NaCoNiAs2 (I-4m2, no. 119); DFT (r2SCAN); shear modulus 37 GPa; Young's modulus 93 GPa
rock salt YSe; DFT-PBE; shear modulus 30 GPa; Young's modulus 80 GPa
FeAl(PO4)2 (C2, no. 5); DFT (r2SCAN); shear modulus 21.2 GPa; Young's modulus 38 GPa
MgCu2Si2 (I4/mmm); DFT (r2SCAN); shear modulus 32 GPa; Young's modulus 87 GPa